{"compound": "bare (0001) face of ruthenium", "system": "reaction Ru(tmm)(CO)3 → Ru(tmm)(CO)2* + CO* (Ru(tmm)(CO)3 = tricarbonyl(trimethylenemethane)ruthenium) at a full inhibitor layer of 1,2,4-triazole (bound by triazole → C2H3N3*; 3.8 per nm²), less one molecule per cell,, slab cell with a surface area of 1.57 nm²", "method": "r2SCAN+rVV10", "remark": "the inhibitors move aside, over an unknown barrier", "Bader charge of the reacting C atom at the transition state [e]": 0.73}